First-principles data

Q: What does rev-vdW-DF2 give for the reaction SiH3CH3* → SiH2CH3* + H* on Si-terminated TaSi2(10-12) precovered with 7.9 CH3O per nm² (1.53 nm² cell) (remark: this method missed its lab check on clean surfaces' barriers; the surface itself rearranges; the layer rearranges into a higher form than its reference, and a lower one may exist; an adsorbed state may be short-lived; the layer rearranges into a lower form than its reference; the layer has a lower arrangement that the search missed; counts from the reactant's rearranged layer; the top may be too high, as its layer is in a higher form than the reactant's; the search may have missed a lower arrangement of the layer; may include a further rebuilding of the surface; the barrier may be far too high, as the top wasn't joined to the reactant; no saddle, as the path falls straight to the products)?
A: The energy of the proposed path's top above the separately adsorbed products is 0.34 eV.